First-principles data

Formula & Space group & System & Functional & Remark & Result \\
\hline
bare Mo(110) & - & MoO2Cl2 adsorbed on a full inhibitor layer of acetylacetone (enol) (bound by Hacac → C5H7O2* + ½ H2; 3.3 per nm²), 1.54 nm² cell, gas at 10 Pa & transition-state theory on optB88-vdW//r2SCAN+rVV10 & not checked against measurements; the adsorbed precursor is ionized, so this holds only at about one per cell; with estimated vibrations & log10 of the equilibrium fractional coverage by the intact molecule, ignoring reactions (400 °C) -7.1 \\
hydroxylated monoclinic HfO$_2$($\bar{1}$11) surface with terminal and bridging OH densities of 2.3 and 2.3 nm⁻², respectively & - & reaction O-Hf(NEtMe)3* → O-Hf(NEtMe)(NMeCHMe)* + HNEtMe (hydrogen transfer between ligands; following O-H* + Hf(NEtMe)4 → O-Hf(NEtMe)3* + HNEtMe; the grafted Hf is bonded to two O of the surface), 1.31 nm² cell & HSE06-D3(BJ)//r2SCAN+rVV10 & not checked against measurements & activation barrier (from the start of the path) 1.56 eV; reverse barrier (from the adsorbed products) 0.48 eV; overall barrier (largest rise from any state to a later one, desorption included) 2.31 eV \\
bixbyite indium oxide & No. 206 & Mg atom occupying an In lattice site (Mg$_{\mathrm{In}}$), charge 0, spin 1/2, on the In site with 6 O at a mean 2.19 Å, about C2 symmetry, nucleus: In with 6 O at 2.12 to 2.24 Å, 4.99 Å from the atom with the most spin, mean of 2 alike & hybrid DFT (HSE06) & a lower, rearranged state exists; the isotropic part lacks core polarization & principal ¹¹⁵In hyperfine value (smallest in size) -11.9 MHz; principal ¹¹⁵In hyperfine value (middle in size) -13.2 MHz; principal ¹¹⁵In hyperfine value (largest in size) -13.4 MHz \\
Σ5 (310)[001] symmetrical tilt grain boundary of CsCl-type NiAl with interstitial hydrogen & - & 3.86 solute atoms per nm² & LAK + Landauer transport & the same calculation in r2SCAN missed its lab check on pure metals' clean boundaries & specific resistance added to the clean boundary's 0.124 fΩ m²; specific resistance 0.718 fΩ m²; mean electron reflection probability 41.8 %; Landauer conductance per area 0.5812 ×10¹⁵ S/m² \\
aluminum nitride (AlN) & - & Ni atom occupying an Al lattice site (Ni$_{\mathrm{Al}}$), net spin 2 μB at charge -1 and 1 μB at charge -2 & DFT (r2SCAN) & from an extrapolated curve; such barriers missed their lab check, and real ones can be far lower & classical capture barrier from the configuration-coordinate curves (electron capture at charge -1) 0.01 eV \\
rutile tin dioxide & No. 136 & As atom occupying a Sn lattice site (As$_{\mathrm{Sn}}$), charge +1, no free-carrier scattering, 1e20 defects/cm³, averaged over directions & PBEsol (partly with r2SCAN force constants) + T-matrix and Boltzmann transport & the same calculation in r2SCAN missed its lab check on dopants that give free carriers; the defect's scattering is probably a little low & lattice thermal conductivity at 300 K (free paths limited by boundaries to 20 nm) 9.69 W/(m K); lattice thermal conductivity at 300 K (free paths limited by boundaries to 100 nm) 17.5 W/(m K); lattice thermal conductivity at 300 K (free paths limited by boundaries to 1000 nm) 26.7 W/(m K) \\
bare C54-TiSi2(001) & - & O atom (bonded to H and C, and to Ti of the surface) of intact adsorbed EtCOOH, coverage 0.64 per nm² & RPBE ΔSCF on r2SCAN+rVV10 geometries & its lab check passed, but had no case like this; the thin slab distorts; the surface is metastable, as it has a lower form; a bond of the surface opens & core-level O 1s binding energy (from the Fermi level, calibrated to one measured line) 533.74 eV \\
wet-etch step in which HF in water breaks the Si-H bond of SiF$_3$-H & - & 3 further explicit waters, etchant at 1 mol/L, associative path & ωB97M-V/C-PCM//B3LYP-D4 & this method missed its lab check; in ωB97M-V/SMD it lies below a neighboring minimum, so is no barrier from that side & Gibbs energy of the first transition state relative to the separated reactants (Si-F forms and 2 H transfers, 25 °C) 32.1 kJ/mol \\
elementary step CH$_3$CC* + * → CH$_3$C* + C* on Ru(0001) & - & - & rev-vdW-DF2 & this method missed its lab check & activation barrier from the adsorbed reactant 0.95 eV \\
rhombohedral BaTiO3 & R3m & Sr on Ti's site & r2SCAN with HSE06 band edges + a polaron self-interaction correction & - & zero phonon line (electron capture at charge -1) 3.30 eV; relaxation energy (electron capture at charge -1) 1.23 eV; mean phonon energy (electron capture at charge -1) 53 meV; lower bound on the Huang Rhys factor (electron capture at charge -1) 23.2; classical barrier to nonradiative capture (electron capture at charge -1) 0.87 eV; emission width at 300 K (electron capture at charge -1) 0.69 eV \\
clean TiN(100) surface & - & N atom (in C6H18HfN3; bonded to 2 C and Hf, and to Ti of the surface; one of 2 alike) of the adsorbed product of the step Hf(NMe2)4 → Hf(NMe2)3* + NMe2*, coverage 0.86 per nm² & r2SCAN on r2SCAN+rVV10 geometries & the program warned about the relaxation's electronic state; the product may have lower forms; the hole is probably overscreened in this small cell & Bader charge of N (with the core hole, counting its charge) -1.22 e; adsorbate's gain of Bader electrons with the core hole (which overstates the charge transfer) 0.64 \\
added Cu atom in a-MoN & - & relaxed from the largest voids, mean over sites & DFT (r2SCAN) & a learned potential made the glass & Bader charge of Cu (at the easiest hop's saddle) 0.33 e; Bader volume of Cu (at the easiest hop's saddle) 12.0 Å³; magnetic moment of Cu (at the easiest hop's saddle) 0.0 μB; distance from Cu to its nearest atom (at the easiest hop's saddle) 1.93 Å \\
solid Zn(tmeda)(C4H7)2 (C4H7 has SMILES [CH-]=C(C)C) & - & molecular crystal, space group P21/c, 4 formula units per primitive cell & rev-vdW-DF2 & - & mean Zn-C bond length 1.970 Å; mean Zn-N bond length 2.337 Å; shortest intermolecular C-C contact 3.35 Å; shortest intermolecular H-H contact 2.28 Å; shortest intermolecular C-H contact 2.86 Å; shortest intermolecular Zn-C contact 4.24 Å \\
non-crystalline In–Ga–Zn oxide with [In]:[Ga]:[Zn] = 4:2:3 & - & Zn atom (bonded to 4 O; to 5 O without the defect; 2.79 Å from the defect) at interstitial H (charge -1; as H on metal; nearest metals In at 1.8 Å, Ga at 2.3 Å, Ga at 2.7 Å, Zn at 2.8 Å and Zn at 3.0 Å) & DFT (r2SCAN) & not checked against measurements; a learned potential made the glass; usually not the lowest form at this charge; without the cell's charged background, about 0.2 eV higher per unit of positive charge; with the core hole its sign may differ & initial-state Zn 1s binding-energy shift (relative to its element's mean in the defect-free film) 0.14 eV; initial-state Zn 1s binding-energy shift (relative to the same atom without the defect) 0.38 eV \\
HF$_2$⁻-induced Si–Si cleavage of SiH$_2$(OH)-SiH$_2$SiH$_3$ in water (cluster model for Si) & - & 3 further explicit waters, etchant at 1 mol/L, associative path & ωB97M-V/SMD//B3LYP-D4 & this method missed its lab check & Gibbs energy of the product complex relative to the separated reactants (25 °C) -106.2 kJ/mol \\
reaction cyclo[CH(SiCl2)CHCHCHCH]* → (Cp)* + SiCl2* on Si-terminated ZrSi2(021) (axes c < a < b) & - & - & RPBE//rev-vdW-DF2 & - & activation barrier from the adsorbed reactant 0.39 eV \\
low-density amorphous InGaZnO$_4$ (4.75 g/cm³) & - & Zn atom (bonded to 4 O; 2.99 Å from the defect) at interstitial H (charge +1; as a hydroxyl; nearest metals In at 2.6 Å, In at 2.6 Å, Zn at 2.8 Å, In at 2.8 Å and Zn at 3.0 Å) & HSE06 on r2SCAN geometries & such values missed their lab check; a learned potential made the glass & quadrupole coupling C_Q of ⁶⁷Zn 24.7 MHz \\
SiCl$_3$N(CH$_3$)$_2$ on Si-terminated NiSi$_2$(111) & - & - & optB88-vdW//rev-vdW-DF2 & the same calculation in rev-vdW-DF2 missed its lab check on binding energies & harmonic free energy of adsorption at 10 Pa (200 °C) 0.60 eV; harmonic free energy of adsorption at 10 Pa (300 °C) 0.87 eV; harmonic free energy of adsorption at 10 Pa (400 °C) 1.13 eV \\
polar orthorhombic (Pca21) HfO2 with Ba on 3.12% of the cation sites and compensating vacancies on 1.56% of the O sites & - & (001) film at +3% biaxial strain, one quasi-random Hf31BaO63 cell & r2SCAN+rVV10 & - & density 9.919 g/cm³; effective polar phonon frequency 261 cm-1 \\
non-polar orthorhombic (Pbcn) HfO2 with Zr on 25% of the cation sites & - & stress-free, one quasi-random Hf24Zr8O64 cell & DFT (r2SCAN) & - & shortest edge of the pseudocubic cell 4.924 Å; middle edge of the pseudocubic cell 5.226 Å; longest edge of the pseudocubic cell 5.738 Å \\
InSb & F-43m & in tension along [111], other stresses relaxed & DFT (r2SCAN) & - & stiffness of the softest long-wavelength acoustic wave (at 15% tensile strain) 8.5 GPa \\
gas-phase dissociative electron attachment e⁻ + MoPhCl5 → MoPhCl4⁻ + Cl & - & - & ωB97M-V//ωB97X-D3(BJ) & not checked against measurements; far from the other functionals & thermochemical threshold energy at 0 K -2.99 eV \\
MgCp2 adsorbed on Si(110), with one H on each top Si atom & - & coverage 0.80 per nm², intact & r2SCAN+rVV10 & - & shortest nonbonded distance from adsorbate C to surface H 2.66 Å \\
Re(0001) substrate with a pseudomorphic Ta coating & - & - & DFT (PBEsol) & the same calculation in r2SCAN+rVV10 missed its lab check on wetting & energy per atom to add monolayer 1 from the unstrained bulk metal (negative if it wets) 0.15 eV; energy per atom to add monolayer 2 from the unstrained bulk metal 0.23 eV; energy per atom to add monolayer 3 from the unstrained bulk metal 0.28 eV; change in surface energy from the first monolayer, against the bulk metal 0.37 J/m²; binding energy per atom of the first monolayer against free atoms (positive if bound) 8.78 eV; energy per atom to bury the first monolayer under the substrate's top layer 0.25 eV \\
amorphous In-Ga-Zn oxide (In:Ga:Zn = 3:1:2) & - & Ga atom (bonded to 4 O; 3.89 Å from the defect) at interstitial H (charge -1; as a hydroxyl; nearest metals Ga at 2.4 Å, In at 2.6 Å, In at 2.7 Å, Zn at 3.3 Å and In at 3.6 Å) & HSE06 on r2SCAN geometries & such values missed their lab check; a learned potential made the glass; it may ionize in a larger cell; metals trap two of the electrons, and in HSE06 such forms are almost never as stable as charge +1 & quadrupole coupling C_Q of ⁷¹Ga 11.9 MHz \\
SiBr$_4$/Ge(100) adsorption system, bare p(2×2) substrate with buckled dimers & - & coverage 0.78 per nm², intact & r2SCAN+rVV10 & at best metastable, as a reacted form is lower in r2SCAN+rVV10 & shortest nonbonded distance from adsorbate Br to surface Ge 3.15 Å; largest change in Br-Si bond length on adsorption 0.026 Å \\
amorphous Al$_2$O$_3$ with 7.2 OH groups/nm² & - & C atom (bonded to N and 3 C) of intact adsorbed tBuNH2, coverage 0.90 per nm² & r2SCAN ΔSCF on r2SCAN+rVV10 geometries & one small patch, and a learned potential made the glass; the surface is metastable, as it has a lower form & core-level C 1s binding energy (from the vacuum level of the adsorbate-free surface, calibrated to one measured line) 292.03 eV \\
Al$_2$SiO$_5$ in non-crystalline form & - & one Ar atom, at one cell's bottleneck, in a ring of 4 Al, 2 Si and 6 O atoms, centred 1.58 Å from the nearest atom of the undisturbed glass, closest contact Ar to O 2.51 Å & PBE0-D3(BJ) on r2SCAN+rVV10 geometries & not checked against measurements; a learned potential made the glass; bonds of the glass change & barrier to permeation (highest point of the easiest path through the glass, relative to the free gas) 3.77 eV; barrier to diffusion (highest point of the easiest path through the glass, relative to the lowest site) 3.58 eV \\
reaction Hf(SH)$_2$(g) + e⁻ → Hf(SH)(g) + SH⁻(g) & - & - & ωB97M-V//ωB97X-D3(BJ) & not checked against measurements & thermochemical threshold energy at 0 K 1.81 eV \\
a Si dangling bond (backed by three C) near the interface of nitrided SiO2 on the polar faces of 4H-SiC & - & 0.7 Å into the 4H-SiC from interface 1, the Si face, (0001), of 4H-SiC against nitrided SiO2, total charge 0, reaction: Si-H + H2O → Si-OH + H2 & r2SCAN+rVV10 & one path at one site in one model; not checked against measurements & forward barrier 1.37 eV; reverse barrier 2.62 eV; reaction energy (final less initial state) -1.25 eV \\
antipolar orthorhombic (Pbca) HfO2 with Zr on 75% of the cation sites, with the dopants filling adjacent cation planes in turn, normal to the polar phase's a axis & - & stress-free, Zr24Hf8O64 cell & r2SCAN+rVV10 & - & shortest edge of the pseudocubic cell 5.022 Å; middle edge of the pseudocubic cell 5.074 Å; longest edge of the pseudocubic cell 5.250 Å \\
cubic aluminum (Al) & No. 225 & Al-site Pd at the energy barrier top for 1/6[11$\bar{2}$] shear on (111) & PBEsol on r2SCAN geometries & not checked against measurements & segregation energy (on the site nearest the fault plane, negative if bound) 0.021 eV; segregation energy (on the lowest site near the fault, negative if bound) -0.035 eV \\